DFT results

| Crystal | Symmetry | Method | Remark | Mixing energy relative to NbSe₂Br₂ and NbS₂Br₂ in the C2/m structure [meV per atom] |
|---|---|---|---|---|
| Nb₂SeS₃Br₄ | No. 8 | DFT (PBE) | doubtful: it includes the strain energy of another functional's geometry | 6.673 |